Calculated properties

Formula  Case  Functional  Remark  Elastic momentum-transfer cross section Q_m at 100 eV [Å²]  Elastic momentum-transfer cross section Q_m at 300 eV [Å²]  Elastic momentum-transfer cross section Q_m at 1000 eV [Å²]  Elastic momentum-transfer cross section Q_m at 3000 eV [Å²]
an isolated pair of neutral Ti and Fe atoms  lowest electronic state found, classical scattering by the repulsive part of the potential, by centre-of-mass energy  scalar-relativistic LDA  not checked against measurements  2.72  1.75  0.984  0.496
two-atom system of uncharged S and Cu in free space  lowest electronic state found, classical scattering, repulsive part of the potential, vs. center-of-mass energy  scalar-relativistic PBE0  not checked against measurements  2.92  1.77  0.938  0.442
two-atom system of uncharged Mn and Y in free space  lowest electronic state found, classical scattering, repulsive part of the potential, vs. center-of-mass energy  scalar-relativistic r²SCAN  not checked against measurements  3.63  2.35  1.33  0.675
two-atom system of uncharged Sr and Ta in free space  lowest electronic state found, classical scattering, repulsive part of the potential, vs. center-of-mass energy  scalar-relativistic PBE0  not checked against measurements  5.07  3.25  1.83  1.01
two-atom system of uncharged N and Bi in free space  lowest electronic state found, classical scattering, repulsive part of the potential, vs. center-of-mass energy  scalar-relativistic LDA  not checked against measurements  3.26  1.94  0.976  0.460
an isolated pair of neutral Cr and Mo atoms  lowest electronic state found, classical scattering by the repulsive part of the potential, by centre-of-mass energy  scalar-relativistic PBE0  not checked against measurements  3.49  2.31  1.34  0.692
an isolated pair of neutral Be and Hf atoms  lowest electronic state found, classical scattering by the repulsive part of the potential, by centre-of-mass energy  scalar-relativistic MP2  not checked against measurements  2.33  1.30  0.608  0.269
two-atom system of uncharged O and Hf in free space  lowest electronic state found, classical scattering, repulsive part of the potential, vs. center-of-mass energy  scalar-relativistic CCSD(T)  not checked against measurements  2.70  1.70  0.899  0.438
two-atom system of uncharged Ti and Ir in free space  lowest electronic state found, classical scattering, repulsive part of the potential, vs. center-of-mass energy  scalar-relativistic LDA  not checked against measurements  3.89  2.61  1.52  0.822
two-atom system of uncharged Sc and Cr in free space  lowest electronic state found, classical scattering, repulsive part of the potential, vs. center-of-mass energy  scalar-relativistic LDA  not checked against measurements  2.93  1.79  0.969  0.465
an isolated pair of neutral C and Cs atoms  lowest electronic state found, classical scattering by the repulsive part of the potential, by centre-of-mass energy  scalar-relativistic Hartree-Fock  not checked against measurements  3.23  1.79  0.821  0.353
two-atom system of uncharged Fe and Cd in free space  lowest electronic state found, classical scattering, repulsive part of the potential, vs. center-of-mass energy  scalar-relativistic MP2  not checked against measurements; less sure, as one determinant describes the pair poorly; far from CCSD(T), as second order isn't enough  4.26  2.61  1.41  0.764
two-atom system of uncharged Mg and Ba in free space  lowest electronic state found, classical scattering, repulsive part of the potential, vs. center-of-mass energy  scalar-relativistic CCSD(T)  not checked against measurements; less sure, as one determinant describes the pair poorly  4.41  2.41  1.19  0.559
two-atom system of uncharged Ag and Os in free space  lowest electronic state found, classical scattering, repulsive part of the potential, vs. center-of-mass energy  scalar-relativistic PBE0  not checked against measurements  5.20  3.42  2.03  1.15
two-atom system of uncharged Tc and Cs in free space  lowest electronic state found, classical scattering, repulsive part of the potential, vs. center-of-mass energy  scalar-relativistic CCSD(T)  not checked against measurements  5.55  3.57  1.98  1.07
an isolated pair of neutral B and Ti atoms  lowest electronic state found, classical scattering by the repulsive part of the potential, by centre-of-mass energy  scalar-relativistic PBE0  not checked against measurements  1.84  1.02  0.419  0.163